According to PBEsol on HSE06 geometries, an O vacancy (charge 0; 0.2 Å into the amorphous SiO2 from the interface; nearest its centre are Si at 1.3 Å, Si at 1.4 Å and O at 2.3 Å) in a stack of model structure 2 for the SiO2-on-Si(001) system (remark: atoms' shifts narrowly missed their lab check; one small model of the interface) has a defect-induced Si 2p core-level binding-energy shift without final-state effects, for an individual atom 1.3 Å from the defect centre of 0.14 eV, a defect-induced Si 2p core-level binding-energy shift without final-state effects, for an individual atom 1.4 Å from the defect centre of -0.35 eV, a defect-induced O 1s core-level binding-energy shift without final-state effects, for an individual atom 2.3 Å from the defect centre of 0.14 eV, a defect-induced O 1s core-level binding-energy shift without final-state effects, for an individual atom 2.4 Å from the defect centre of 0.07 eV, a defect-induced O 1s core-level binding-energy shift without final-state effects, for an individual atom 2.5 Å from the defect centre of 0.09 eV and a change in Si 2p binding energy on introducing the defect (initial-state model, single atom, lower in value of 2 kinds of site 3.3 Å from the defect centre) of 0.11 eV.